1. CoNi<sub>2</sub>Ta, (100)-oriented film, approximately 7 Å thick, with Fe on the outermost Co sites: DFT-PBEsol work function 4.59 eV
2. Nb<sub>4</sub>SbSe<sub>8</sub>(001) in F-43m, 15.8 Å thick film: DFT-r2SCAN work function 4.87 eV
3. Co2AlSi2 in P-3m1, (10-10) surface, 10.1 Å film: DFT-r2SCAN work function 4.77 eV
4. Ta8Sn in I4/mmm, (110) surface, 20.8 Å film: r²SCAN+SOC work function 4.94 eV
5. AlTe<sub>2</sub>Y<sub>6</sub>(10-10) in P-62m, 21.3 Å thick film: r²SCAN+SOC work function 3.10 eV
6. Pt2AgGa2 in P4/mbm, (100) surface, 11.1 Å film: DFT-r2SCAN work function 4.94 eV
7. SrZnRhSn2 in P4/nmm, (100) surface, 6.9 Å film: WC work function 3.81 eV
8. MnS<sub>2</sub> in P6<sub>3</sub>mc, freestanding sheet, 4 monolayers: rev-vdW-DF2 work function 5.94 eV
9. HfZn<sub>8</sub>(110) in I4/mmm, 11.7 Å thick film: optB86b-vdW work function 4.44 eV
10. AgRu<sub>5</sub>Y<sub>6</sub>(001) in Immm, 14.3 Å thick film: r²SCAN+D3(BJ)+SOC work function 3.64 eV
11. Ir<sub>5</sub>MgMo<sub>4</sub>(110) in P4/mmm, 7.8 Å thick film: DFT (LDA) work function 4.58 eV
12. Ba2Au3 in R-3m, (10-11) surface, 12.2 Å film: DFT-HSE06 work function 1.94 eV
13. Mg<sub>5</sub>Pt<sub>2</sub>(001) in C2/c, 7.5 Å thick film: DFT-HSE06 work function 3.88 eV
14. Mo<sub>5</sub>Ta<sub>3</sub>(100) in I4/mmm, 11.2 Å thick film: DFT-PBEsol work function 4.63 eV
15. Pt3In8Ga in Pm-3m, (111) surface, 7.4 Å film: DFT-r2SCAN work function 4.22 eV
16. CGaTi<sub>3</sub>(100) in P4/mbm, 5.8 Å thick film: DFT-HSE06 work function 2.59 eV
17. N<sub>4</sub>Ta<sub>3</sub>V(11-20) in P-6m2, 5.8 Å thick film: DFT-HSE06 (remark: doubtful: the k-mesh, or the interpolation on it, may be too coarse) work function 4.26 eV
18. CaYAgAl in F-43m, (110) surface, 12.8 Å film: DFT-r2SCAN work function 3.40 eV
19. GeNiPd<sub>5</sub>Si<sub>2</sub>(010) in Amm2, 5.6 Å thick film: DFT-r2SCAN work function 4.67 eV
20. MgNi2Si2 in I4/mmm, (100) surface, 11.4 Å film: vdW-DF3-opt2 work function 4.76 eV
21. BaCa3Pd in P63/mmc, (10-10) surface, 7.0 Å film: r²SCAN+SOC work function 2.59 eV
22. AlCaZn<sub>3</sub>(100) in I4mm, 10.4 Å thick film: DFT-PBEsol work function 3.83 eV
23. LaPdSiZn<sub>2</sub>(010) in Imm2, 8.6 Å thick film: DFT-r2SCAN work function 3.47 eV
24. AlZr<sub>4</sub>(001) in I4/m, 6.4 Å thick film: optB88-vdW work function 3.16 eV
25. LaPt<sub>2</sub>Y(010) in Amm2, 5.7 Å thick film: DFT-r2SCAN work function 3.32 eV
26. Ag<sub>2</sub>Au<sub>8</sub>Cr(010) in P-1, 9.8 Å thick film: HISS (remark: not the ground state) work function 4.81 eV
27. S<sub>3</sub>Se<sub>5</sub>Sn<sub>2</sub>V<sub>2</sub> in Cm, freestanding sheet, 2 monolayers: HSE12s (remark: doubtful: this k-mesh is coarse for a metal) work function 6.31 eV
28. AsLaPt, (110)-oriented film, film thickness ~7 Å, plane indexed on the ordered lattice, Eu replacing the outermost La atoms: DFT-HSE06 work function 3.88 eV
29. RhSnY<sub>2</sub>(100) in P2<sub>1</sub>/m, 11.6 Å thick film: r²SCAN+SOC work function 3.83 eV
30. Ni<sub>5</sub>Pt(101) in P4/mmm, 12.5 Å thick film: DFT-HSE06 work function 4.22 eV
31. La<sub>2</sub>Mg<sub>4</sub>PdPt(010) in Amm2, 10.7 Å thick film: DFT-r2SCAN work function 3.22 eV
32. TiV<sub>3</sub>(001) in Cmcm, 10.5 Å thick film: HSEsol work function 4.69 eV